We ran r²SCAN+SOC on hole carriers in orthorhombic cesium tetrahydroaluminate (remark: The holes are so heavy that they may hop rather than move in bands, which the calculation assumes) and found that its Seebeck coefficient (1e+18 cm⁻³ doping, 300 K) is 784 μV K⁻¹, its Seebeck coefficient (1e+19 cm⁻³ doping, 300 K) is 585 μV K⁻¹, its Seebeck coefficient (1e+20 cm⁻³ doping, 300 K) is 387 μV K⁻¹ and its Seebeck coefficient (1e+21 cm⁻³ doping, 300 K) is 190 μV K⁻¹.
We ran r²SCAN+SOC on hole carriers in tetragonal BIT (space group I4/mmm, No. 139) and found that its Seebeck coefficient (1e+18 cm⁻³ doping, 300 K) is 533 μV K⁻¹, its Seebeck coefficient (1e+19 cm⁻³ doping, 300 K) is 334 μV K⁻¹, its Seebeck coefficient (1e+20 cm⁻³ doping, 300 K) is 138 μV K⁻¹ and its Seebeck coefficient (1e+21 cm⁻³ doping, 300 K) is 13 μV K⁻¹.
When electron transport in monoclinic KH<sub>4</sub>C<sub>2</sub>PO<sub>6</sub> (space group P2<sub>1</sub>, No. 4) is calculated with r²SCAN+SOC (remark: The electrons are so heavy that they may hop rather than move in bands, which the calculation assumes), the Seebeck coefficient (1e+18 cm⁻³ doping, 300 K) is -760 μV K⁻¹, the Seebeck coefficient (1e+19 cm⁻³ doping, 300 K) is -562 μV K⁻¹, the Seebeck coefficient (1e+20 cm⁻³ doping, 300 K) is -364 μV K⁻¹ and the Seebeck coefficient (1e+21 cm⁻³ doping, 300 K) is -170 μV K⁻¹.
We ran r²SCAN+SOC on electron transport in tetragonal Cs<sub>2</sub>HgF<sub>4</sub> (space group I4/mmm, No. 139) and found that its Seebeck coefficient (1e+18 cm⁻³ doping, 300 K) is -435 μV K⁻¹, its Seebeck coefficient (1e+19 cm⁻³ doping, 300 K) is -242 μV K⁻¹, its Seebeck coefficient (1e+20 cm⁻³ doping, 300 K) is -86 μV K⁻¹ and its Seebeck coefficient (1e+21 cm⁻³ doping, 300 K) is -23 μV K⁻¹.
When hole carriers in chalcopyrite GaAs<sub>0.5</sub>P<sub>0.5</sub> is calculated with HSE06+SOC, the Seebeck coefficient (1e+18 cm⁻³ doping, 300 K) is 455 μV K⁻¹, the Seebeck coefficient (1e+19 cm⁻³ doping, 300 K) is 264 μV K⁻¹, the Seebeck coefficient (1e+20 cm⁻³ doping, 300 K) is 115 μV K⁻¹ and the Seebeck coefficient (1e+21 cm⁻³ doping, 300 K) is 40 μV K⁻¹.
When hole carriers in orthorhombic TlAlSiO<sub>4</sub> (space group Pnma, No. 62) is calculated with r²SCAN+SOC, the Seebeck coefficient (1e+18 cm⁻³ doping, 300 K) is 757 μV K⁻¹, the Seebeck coefficient (1e+19 cm⁻³ doping, 300 K) is 559 μV K⁻¹, the Seebeck coefficient (1e+20 cm⁻³ doping, 300 K) is 363 μV K⁻¹ and the Seebeck coefficient (1e+21 cm⁻³ doping, 300 K) is 179 μV K⁻¹.
When electron transport in monoclinic cobalt diantimonide (space group P2<sub>1</sub>/c, No. 14) is calculated with r²SCAN+SOC (remark: The undoped crystal's own electrons and holes change the coefficient by 10 μV/K or more up to 10²¹ per cm³ at 300 K, up to 10²¹ at 600 K and up to 10²¹ at 900 K, and the second set's often at heavier doping and lower temperature too. Those values, of which some even have their sign reversed, hang on the overlap, and on giving electrons and holes the same relaxation time. HSE06 gives these bands no gap), the Seebeck coefficient (1e+18 cm⁻³ doping, 300 K) is 1 μV K⁻¹, the Seebeck coefficient (1e+19 cm⁻³ doping, 300 K) is -2 μV K⁻¹, the Seebeck coefficient (1e+20 cm⁻³ doping, 300 K) is -31 μV K⁻¹ and the Seebeck coefficient (1e+21 cm⁻³ doping, 300 K) is -70 μV K⁻¹.
We ran r²SCAN+SOC on hole carriers in monoclinic calcium metavanadate (space group C2/m, No. 12) (remark: The holes are so heavy that they may hop rather than move in bands, which the calculation assumes) and found that its Seebeck coefficient (1e+18 cm⁻³ doping, 300 K) is 773 μV K⁻¹, its Seebeck coefficient (1e+19 cm⁻³ doping, 300 K) is 575 μV K⁻¹, its Seebeck coefficient (1e+20 cm⁻³ doping, 300 K) is 380 μV K⁻¹ and its Seebeck coefficient (1e+21 cm⁻³ doping, 300 K) is 202 μV K⁻¹.
We ran HSE06+SOC on electron transport in monoclinic RbGaH<sub>2</sub>AsO<sub>4</sub>F<sub>3</sub> (space group C2/c, No. 15) and found that its Seebeck coefficient (1e+18 cm⁻³ doping, 300 K) is -410 μV K⁻¹, its Seebeck coefficient (1e+19 cm⁻³ doping, 300 K) is -219 μV K⁻¹ and its Seebeck coefficient (1e+20 cm⁻³ doping, 300 K) is -73 μV K⁻¹.
We ran HSE06+SOC on hole carriers in monoclinic Sr<sub>2</sub>LaTaO<sub>6</sub> (space group P2<sub>1</sub>/c, No. 14) (remark: The holes are so heavy that they may hop rather than move in bands, which the calculation assumes) and found that its Seebeck coefficient (1e+18 cm⁻³ doping, 300 K) is 776 μV K⁻¹, its Seebeck coefficient (1e+19 cm⁻³ doping, 300 K) is 577 μV K⁻¹, its Seebeck coefficient (1e+20 cm⁻³ doping, 300 K) is 379 μV K⁻¹ and its Seebeck coefficient (1e+21 cm⁻³ doping, 300 K) is 182 μV K⁻¹.
When hole carriers in γ-phosphorus(V) nitride is calculated with r²SCAN+SOC, the Seebeck coefficient (1e+18 cm⁻³ doping, 300 K) is 649 μV K⁻¹, the Seebeck coefficient (1e+19 cm⁻³ doping, 300 K) is 451 μV K⁻¹, the Seebeck coefficient (1e+20 cm⁻³ doping, 300 K) is 256 μV K⁻¹ and the Seebeck coefficient (1e+21 cm⁻³ doping, 300 K) is 84 μV K⁻¹.
When electrons in BaMgSi (space group Pnma) is calculated with HSE06+SOC, the Seebeck coefficient (1e+18 cm⁻³ doping, 300 K) is -470 μV K⁻¹, the Seebeck coefficient (1e+19 cm⁻³ doping, 300 K) is -272 μV K⁻¹, the Seebeck coefficient (1e+20 cm⁻³ doping, 300 K) is -96 μV K⁻¹ and the Seebeck coefficient (1e+21 cm⁻³ doping, 300 K) is -34 μV K⁻¹.